Q: What does r2SCAN give for fluorite-type LaH2 (Fm-3m) (+1% biaxial strain in the (110) plane)?
A: The crystal density is 5.071 g/cm³, the mean nearest-neighbour (NN) spacing is 2.460 Å, the shortest bond length from La to its first coordination sphere is 2.460 Å, the maximum first-shell bond length around lanthanum is 2.471 Å and the (110) out-of-plane strain is -0.541 %.
Measurements on unstrained LaH2 (fcc, Fm-3m) find a density of 5.14 g/cm³.

Task: estimate the TPSS result for Y2ZrC3 (I4/mmm, tetragonal).
Answer: electronic DOS in a window of about ±0.2 eV centered on the Fermi energy 0.620 states/eV per atom

Task: estimate the r2SCAN result for CsRb3TeHI (Imm2, orthorhombic).
Answer: average volume per atom 43.1 A^3/atom

Q: What does MACE-MPA-0 (machine-learned potential) give for Ta3W2Ti (Cmm2, orthorhombic)?
A: The formation energy per atom is 0.01 eV per atom.

Q: What does PBEsol give for TaNb2W3 (Amm2, orthorhombic)?
A: The bulk resistivity at room temperature is 6.2 micro-ohm cm.

Task: estimate the AM05 result for CsBiIn2Br6 (R3, rhombohedral).
Answer: formation energy per atom -0.96 eV per atom

Q: What does LDA+U give for Ba2CuNiO4 (C2/m) (-2% biaxial strain in the (001) plane)?
A: The magnetic moment per atom is 0.12 Bohr magnetons per atom.

Q: What does HSE06 give for NaAlI4 (I-4, tetragonal) (same cell size and shape as CuAlI4)?
A: The softest optical mode frequency at q = 0 (negative if unstable) is 24.15 cm-1.

Task: estimate the HSE06 result for ZrTiB4 (P6/mmm, hexagonal).
Answer: calculated electronic band gap 0.00 eV

Task: estimate the PBEsol result for GeSi5C5Sn (P3m1, trigonal) ((0001) plane strained biaxially by +1.6%, remaining dimensions unchanged) (remark: without LO-TO splitting).
Answer: highest phonon wavenumber at q = 0 (without LO–TO splitting) 843 cm-1

Task: estimate the PBEsol result for CdZn5SSe5 (Pm, monoclinic) (remark: doubtful).
Answer: ε∞ (isotropic average) 7.318 and n∞ (orientational average) 2.705

Q: What does LDA give for Pb5Ge2Si3 (R3m)?
A: The electronic DOS in a window of about ±0.2 eV centered on the Fermi energy is 0.440 states/eV per atom.

Q: What does AM05 give for RbCd2BO3Br2 (R32, rhombohedral)?
A: The average volume per atom is 27.7 A^3/atom.

Q: What does MGGAC give for LiAgTe (Cmme, orthorhombic)?
A: The calculated minimum vertical band gap is 2.906 eV.

Task: estimate the PET-OMAD-S (machine-learned potential) result for TiNbC (R3m).
Answer: average volume per atom 13.4 A^3/atom

Task: estimate the r²SCAN+D4 result for AcCuOTe (P4/nmm, tetragonal).
Answer: average volume per atom 21.5 A^3/atom

Task: estimate the LDA result for TiRuCu4 (F-43m, cubic) (same cell size and shape as TiAgCu4).
Answer: electronic DOS in a window of about ±0.2 eV centered on the Fermi energy 1.071 states/eV per atom

Q: What does HSE06 give for TaW4Ti (Cmm2, orthorhombic)?
A: The electronic DOS in a window of about ±0.2 eV centered on the Fermi energy is 0.664 states/eV per atom.

Q: What does rVV10 give for V2TiMoS8 (Pmm2, orthorhombic)?
A: The average volume per atom is 18.4 A^3/atom.

Q: What does PET-OMAD-S (machine-learned potential) give for TaRh (P4/nmm, tetragonal)?
A: The average volume per atom is 15.8 A^3/atom.

Task: estimate the WC result for Zr4CoAg (P4/mmm, tetragonal).
Answer: magnetic moment per atom 0.12 Bohr magnetons per atom

Task: estimate the r2SCAN result for Tl2TeSeO6F2 (Pm, monoclinic).
Answer: directional harmonic mean hole mass ⟨1/mh*⟩⁻¹ 1.397 m_e and largest normal-mode wavenumber at the simulation cell's Brillouin-zone center 815.8 cm-1

Q: What does SevenNet-l3i5 (machine-learned potential) give for CoNiCu10 (C2/m, monoclinic)?
A: The speed of sound (shear waves, polycrystal) is 2.333 km/s and the Debye temperature derived from elastic moduli is 345.4 K.

Q: What does HSE06 give for Ga2NP (P3m1, trigonal) ((10-10) plane strained biaxially by +2.4%, remaining dimensions unchanged)?
A: The calculated electronic band gap is 0.00 eV.